{"compound": "NbW2Pt2Al4", "space_group": "C222, #21", "system": "at 4 GPa", "method": "GGA-PBEsol", "average volume per atom [Å³/atom]": 15.1}
{"compound": "TiWCSi", "space_group": "R3m", "system": "-2.4% biaxial strain in the (0001) plane", "method": "GGA-PBEsol", "average volume per atom [Å³/atom]": 12.5}
{"compound": "BaSrCa4P2As2", "space_group": "I4mm, #107", "method": "r²SCAN", "average volume per atom [Å³/atom]": 35.4}
{"compound": "InGa2BAs4", "space_group": "P-4m2, #115", "method": "GFN1-xTB (tight binding)", "average volume per atom [Å³/atom]": 21.4}